DFT results

crystal  space group  system  functional  remark  result
shorted parallel-plate capacitor made of (0001)-oriented WZ Al0.67Sc0.33N and (111)-oriented, titanium-terminated TiN electrodes  -  8 cation planes thick, ordered alloy with zigzag chains of the rarer cation, rock-salt TiN strained to fit the film, abrupt single-domain model, with Hf in place of all the outermost cations at its top interface, at the bottom electrode  TASK on r2SCAN+rVV10 geometries  the same calculation in r2SCAN+rVV10 missed its lab check; the electrode is strained by up to 5.6%; includes any change in the interface's bonding  n-type SBH difference between polarization states (away from minus toward the electrode) -1.43 eV
Si(100)-(2×1) with two H atoms per dimer, one at each end  -  Cu atom (in C5H12CuNO; bonded to O and N, and to 2 Si of the surface) of the adsorbed product of the step Si-H* + Cu(dmap)2 → Si-Cu(dmap)* + Hdmap (dmap = 1-dimethylamino-2-propoxo), coverage 0.85 per nm²  r2SCAN ΔSCF on r2SCAN+rVV10 geometries  its lab check passed, but had no case like this; its calibration, in a metal, may not carry over; the product may have lower forms; less sure for a transition metal in a compound  BE(Cu 2p3/2) relative to E_vac of the surface prior to adsorption (single-line experimental calibration) 937.58 eV
[Zn(CH2N5)2(OH)(H2O)]⁻ dissolved in water  -  distorted tetrahedral, singlet, ligand bound by 2 ring N; ligand, in any protonation state: 5-aminotetrazolate  B3LYP-D4/C-PCM with no outer waters  -  oxygen–hydrogen bond length for the most positive hydrogen 0.971 Å; zero-point vibrational energy 376.3 kJ mol⁻¹; ligancy of Zn 4
4H-carborundum  -  pair made of S at the C position and a C interstitial (S(C)–C(i)), 4H polytype, charge +1, spin 1/2, on the hexagonal site of C, about C1 symmetry, nucleus: S with 4 Si at 2.14 to 2.20 Å, part of the defect, 2.68 Å from the atom with the most spin  DD-PBE0 on HSE06 geometries  -  ³³S nuclear quadrupole coupling constant 4.83 MHz; atomic spin population (Voronoi partitioning) 0.022 electrons
β-gallia  C2/m  pair made of S at the O position and a Ga vacancy defect (S(O)–v(Ga)), on the Ga site with 4 O neighbours at a mean 1.84 Å and the O site with 3 Ga neighbours at a mean 1.91 Å, net spin 0 μB at charge -1 and 1 μB at charge -2, in a metastable form at charge -1  DD-r2SCAN  the same atoms are lower as another defect; a lower electronic state was found; one charge is never the lowest (negative U); one vibration describes it poorly; from an extrapolated curve; such values missed their lab check  mean number of phonons emitted (Huang–Rhys factor) on relaxing in charge state -2 from the charge -1 geometry 85
monoclinic hafnium dioxide  -  pair made of Lu at the Hf position and Nb at the Hf position (Lu(Hf)–Nb(Hf)), charge -1, spin 1/2, about C1 symmetry, nucleus: Nb with 7 O at 2.00 to 2.27 Å, part of the defect and with the most spin  PBEsol on HSE06 geometries  transition-metal guests' couplings missed their lab check; much of the isotropic part may be the PAW potential's error; the PAW potential put a test molecule's isotropic part far off; the orbital term is left out, and may be large  ⁹³Nb isotropic hyperfine coupling constant -138 MHz
the reaction Al(C2H5)3* → Al(C2H5)2* + C2H5* on Al-terminated Al3Ta(110) precovered with 17.2 Al per nm²  -  1.4 nm² cell  harmonic transition-state theory on RPBE//rev-vdW-DF2  the surface itself rearranges; may be too fast, as any rise to the separated fragments isn't counted  log10 of the probability of reaction per surface impingement from the gas at 300 °C -9.6
gas-phase dissociative ionization e⁻ + Mg(OH)(acac) → Mg(acac) + OH⁺ + 2 e⁻  -  acac: acetylacetonato  r2SCAN-D4//ωB97X-D3(BJ)  not checked against measurements  thermodynamic energy threshold E_thr at 0 K 17.71 eV
pristine am-InGaZnO4 surface  -  intact adsorbed octafluorocyclobutane, coverage 0.86 per nm²  r2SCAN on r2SCAN+rVV10 geometries  one small patch, and a learned potential made the glass  adsorbate-induced vacuum level shift relative to the adsorbate-free surface -0.20 eV
Si2N2O  Cmc21  Bi on Si's site, net spin 1 μB at charge 0 and 0 μB at charge -1  DFT (r2SCAN)  -  mass-weighted lattice relaxation ΔQ between the 0 and -1 charge states 5.07 amu^½ Å; max. atomic displacement, 0/-1 0.54 Å
the aqueous cleavage of the Ta-O bond of TaO(OH)2-OTaO(OH)2 (a cluster model of Ta2O5) by OH⁻  -  6 further explicit waters, etchant at 1 mol/L, hydrolysis  ωB97M-V/SMD//B3LYP-D4  this method missed its lab check; includes the metal's uptake of water; the metal may hold too few waters; forms with a further bridge, which can be much lower, were left out  ΔEel(separated reactants → reactant complex) -238.2 kJ mol⁻¹; ZPE-uncorrected electronic energy of the Ta–O scission saddle point relative to the separated-reactant limit -183.3 kJ mol⁻¹; electronic energy of the post-reaction complex with respect to the separated reactants -199.9 kJ mol⁻¹
wurtzite gallium mononitride  -  pair made of Fe at the Ga position and a Li interstitial defect (Fe(Ga)–Li(i)), in its lowest form at each charge  DD-r2SCAN  not checked against measurements  relaxation volume in charge state 0 7.2 Å^3; biaxial strain coefficient of the formation energy, (001) plane, tensile strain positive, charge state q = 0 -139 meV/%; lowest slope of formation energy vs. tensile strain among defect orientations, uniaxial stress along [100], charge 0 -61 meV/%; strain derivative of the defect formation energy for uniaxial stress along [100] (tensile strain positive), charge state 0, maximum over defect orientations -40 meV/%
amorphous As2Se3 network  -  reaction As-Se + H2 → As-H + H-Se of one molecule with one As-Se bond, at one 2.67 Å bond picked for a low transition state, with the attacked As bonded to 3 Se, and the leaving Se to 2 As at an angle of 108° to the bond  rev-vdW-DF2 on r2SCAN+rVV10 geometries  not checked against measurements; a learned potential made the glass  initial-state energy (molecule next to the bond) referenced to the free gas and the bare glass 0.33 eV
tetragonal ZrSiO4 (zirconium(IV) silicate)  I41/amd  oxygen–zirconium divacancy (v(O)–v(Zr)), charge 0, atom: O with 1 O at 1.49 Å, 1 Si at 1.71 Å and 1 Zr at 2.41 Å, 2.2 Å from the defect  PBEsol ΔSCF on r2SCAN geometries  such values missed their lab check; less sure, as charge may have moved towards the hole  ΔEB(O 1s) relative to the perfect crystal 2.11 eV
monolayer Sn2SSe in the SnS structure, Sn and S on top, Sn and Se at the bottom  -  relaxed from a polar start  PBEsol with spin-orbit coupling  not checked against measurements  minus the ionization energy referenced to the upper vacuum level, with the VBM 0.80 of the way from Γ toward X -4.251 eV; CBM at 0.84 of Γ→Y vs. vacuum (top surface) -3.436 eV
amorphous form of In2O3  -  In atom (bonded to 5 O at 2.06 to 2.23 Å), defect-free, quenched sample 5  DFT (r2SCAN)  such values missed their lab check, which had only other elements; a learned potential made the glass  nuclear quadrupole interaction constant C_Q(¹¹⁵In) -255 MHz; electric-field-gradient (EFG) asymmetry η 0.84
bare Mo(110) surface  -  band of the bend of CH bonded to two C and two Mo (mixed with the bend of CH bonded to two C and Mo; the 4th highest in wavenumber of 5 such; 2 modes per cell) at the reacting site after the step C5H5* → C5H4* + H* (earlier: Cp is adsorbed alone), 1.1 nm² cell  r2SCAN+rVV10  such values missed their lab check in r2SCAN+rVV10; the product may have lower forms  harmonic wavenumber of the lowest mode in the band 884 1/cm; ω_harm (highest mode of the band) 912 1/cm
reaction NiCp2* → Ni(Cp)* + (Cp)* on Ni/Si-terminated NiSi(010) (axes b < a < c)  -  -  r2SCAN+rVV10//rev-vdW-DF2  this method puts whole depositions too far uphill  ΔE_rxn (species adsorbed separately) -2.95 eV
Ga on W's site in amorphous W50Si20N30  -  mean over sites  DFT (r2SCAN)  not checked against measurements; a learned potential made the glass; some hops differ from the host atom's; only 2 sites gave a value; sites were chosen for an easy hop of the host's atom  attractive interaction energy with a neighbouring W vacancy (negative if repulsive) 0.47 eV; Ea(vacancy hop) − Ea(W self-hop), from barrier difference minus vacancy binding -1.72 eV
decomposition of SiCl4* into SiCl3* and Cl* over Si-terminated C54 TiSi2(111) with C6H6 preadsorbed at 1.7 × 10¹⁴ cm⁻²  -  1.82 nm² cell  optB88-vdW//rev-vdW-DF2  the same calculation in rev-vdW-DF2 missed its lab check on clean surfaces' barriers; the clean surface's cell may differ in width  ΔETS relative to the clean surface (gas-phase reference for both) -0.29 eV
ordered Hf0.5Zr0.5O2  Pc  pair made of C at the O position and Si at the Hf position (C(O)–Si(Hf)), polar orthorhombic phase, Hf and Zr in alternate (001) planes, charge +2, on the O site with 2 Hf at 2.12 to 2.24 Å and 2 Zr at 2.15 to 2.26 Å, atom: Si with 4 O at 1.69 to 1.90 Å and 1 C at 1.87 Å, part of the defect  PBEsol ΔSCF on r2SCAN geometries  such values missed their lab check; the frozen core may make Si's shifts 10 to 20% too large  Si 2p binding energy minus that of silicon substituting for hafnium in charge state 0 -0.46 eV
trigonal Pt2Al3  P-3m1  freestanding 0.52-nm-thick (0001)-oriented thin film, 5 atomic layers, both faces Al-terminated and cut 0.97 Å above the next Pt layer, 300 K, current along [1-100]  RPBE on rescaled r2SCAN geometries  not checked against measurements  ballistic electrical conductance per unit width with a rigid -0.2 eV shift of the Fermi level 4.22 G₀/nm; ballistic electrical conductance per unit width with a rigid -0.1 eV shift of the Fermi level 5.06 G₀/nm; ballistic electrical conductance per unit width with a rigid +0.1 eV shift of the Fermi level 3.39 G₀/nm; ballistic electrical conductance per unit width with a rigid +0.2 eV shift of the Fermi level 2.66 G₀/nm
c-boron nitride  -  pair made of Si at the B position and a B vacancy defect (Si(B)–v(B)), charge -2, atom: N with 2 B at 1.46 Å and 1 Si at 1.61 Å, 1.6 Å from the defect  HSE06 ΔSCF on r2SCAN geometries  such values missed their lab check  ΔEB(N 1s) relative to the perfect crystal -3.18 eV
bilayer of GaSe-type Ga2SSe (S-Ga-Ga-Se from the bottom) on HfS2 in AbC AccA stacking  -  sites lettered from the bottom, anions in capitals, strained to a common lattice  HSE06-D3(BJ) on r2SCAN+rVV10 geometries  not checked against measurements  ΔV (top vacuum − bottom vacuum) 199.3 mV